Simulation summary

At the r²SCAN+U and HSE06 level, CoSb2O6 (cobalt antimonate) (P-31m) shows an ε∞ of 3.85, an ε0 − ε∞ of 6.36, a refr. index of 1.96, an optical birefringence of 0.159, a below-gap reflectance of 0.105 and an electronic polarisability of 12.2 Å³ per formula unit.